DFT results

Task: estimate the LDA result for cubic SrTiO₃ (remark: the highest polar mode's).
Answer: TO phonon wavenumber at the Brillouin zone centre 556 1/cm

Task: estimate the HSE06+D3 result for Rb₂ZrF₆ (space group P3̄m1) (remark: the highest polar mode's).
Answer: TO phonon wavenumber at the Brillouin zone centre 504 1/cm

Q: What does vdW-DF2 give for KF (space group Fm3̄m)?
A: The TO phonon wavenumber at the Brillouin zone centre is 194 1/cm.
When it is measured, the zone-centre TO phonon is 190 cm⁻¹ (cubic).

Task: estimate the LDA result for C (space group Fd3̄m).
Answer: TO phonon wavenumber at the Brillouin zone centre 1323 1/cm and LO(Γ) frequency 1323 1/cm
As measured, C (Fd-3m) has a zone-centre TO phonon of 1332 cm⁻¹ (diamond, 300 K, Raman) and a zone-centre LO phonon of 1332 cm⁻¹ (diamond).

Task: estimate the HSE06+D3 result for Ag₂WO₄ (space group Pnn2) (remark: the highest polar mode's).
Answer: TO phonon wavenumber at the Brillouin zone centre 929 1/cm

Task: estimate the AM05 result for AlN (space group F4̄3m).
Answer: TO phonon wavenumber at the Brillouin zone centre 650 1/cm
Experiment gives it a zone-centre TO phonon of 655 cm⁻¹ (zincblende).

Task: estimate the LDA result for rock-salt NbC (space group Fm-3m).
Answer: TO phonon wavenumber at the Brillouin zone centre 551 1/cm
As measured, it has a zone-centre TO phonon of 17 THz, or 567 cm⁻¹ (zone-centre optical mode, TO and LO not distinguished).

Q: What does RPBE give for cubic ZrO₂ (space group Fm3̄m)?
A: The TO phonon wavenumber at the Brillouin zone centre is 197 1/cm.
In experiments on it, the zone-centre TO phonon is 354 cm⁻¹ (fluorite).

Q: What does rev-vdW-DF2 give for rock-salt YbS?
A: The TO phonon wavenumber at the Brillouin zone centre is 230 1/cm.
In experiments on it, the zone-centre TO phonon is 199 cm⁻¹ (IR).

Task: estimate the vdW-DF3-opt2 result for ceria (CeO₂).
Answer: TO phonon wavenumber at the Brillouin zone centre 276 1/cm
Measurements on CeO2 (Fm-3m) find a zone-centre TO phonon of 275 cm⁻¹ (fluorite).

Task: estimate the SCAN result for CdO (space group Fm3̄m).
Answer: TO phonon wavenumber at the Brillouin zone centre 268 1/cm
Experiment gives it a zone-centre TO phonon of 270 cm⁻¹ (cubic).

Q: What does BEEF-vdW give for B1 RbBr?
A: The TO phonon wavenumber at the Brillouin zone centre is 78.6 1/cm.
In the lab, it shows a zone-centre TO phonon of 89 cm⁻¹ (NaCl structure, 300 K, inelastic neutron scattering).

Task: estimate the rVV10 result for zinc-blende MnS.
Answer: TO phonon wavenumber at the Brillouin zone centre 288 1/cm

Task: estimate the LDA result for nantokite (CuCl).
Answer: TO phonon wavenumber at the Brillouin zone centre 190 1/cm
In the lab, CuCl (F-43m) shows a zone-centre TO phonon of 20.2 meV (zincblende, 4 K).

Q: What does PET-OMat, harmonic, on a structure that the potential relaxed and DFT didn't give for rock-salt CrN (space group Fm-3m)?
A: The TO phonon wavenumber at the Brillouin zone centre is 190 1/cm.

Task: estimate the B3LYP result for zircon-type ScPO4 (space group I41/amd) (remark: the highest polar mode's).
Answer: TO phonon wavenumber at the Brillouin zone centre 1061 1/cm

Task: estimate the HSEsol result for KPb2Cl5 (space group P21/c) (remark: it relaxed far from the starting structure; the highest polar mode's).
Answer: TO phonon wavenumber at the Brillouin zone centre 218 1/cm

Q: What does optB86b-vdW give for rock-salt CaO (space group Fm3̄m)?
A: The TO phonon wavenumber at the Brillouin zone centre is 280 1/cm.
Experimentally, it has a zone-centre TO phonon of 295 cm⁻¹.

Q: What does HSE06+D3 give for 3R-LaCuO₂ (remark: the highest polar mode's)?
A: The TO phonon wavenumber at the Brillouin zone centre is 631 1/cm.

Task: estimate the PET-OMat, harmonic, on a structure that the potential relaxed and DFT didn't result for rock-salt SrO (space group Fm-3m).
Answer: TO phonon wavenumber at the Brillouin zone centre 197 1/cm
In experiments on it, the zone-centre TO phonon is 227 cm⁻¹.

Q: What does PBEsol give for chalcopyrite ZnGeP2 (space group I-42d) (remark: the highest polar mode's)?
A: The TO phonon wavenumber at the Brillouin zone centre is 386 1/cm.

Task: estimate the PBE0 result for orthorhombic PdSe2 (space group Pbca) (remark: the highest polar mode's).
Answer: TO phonon wavenumber at the Brillouin zone centre 267 1/cm

Task: estimate the PBE+D3 result for bismuthinite (Bi₂S₃) (space group Pnma) (remark: the highest polar mode's).
Answer: TO phonon wavenumber at the Brillouin zone centre 291 1/cm

Task: estimate the r2SCAN+U result for rock-salt CoO (space group Fm-3m) (remark: the mean of the levels into which its lower symmetry splits it).
Answer: TO phonon wavenumber at the Brillouin zone centre 350 1/cm
When it is measured, the zone-centre TO phonon is 347 cm⁻¹ (rock-salt, neutron scattering).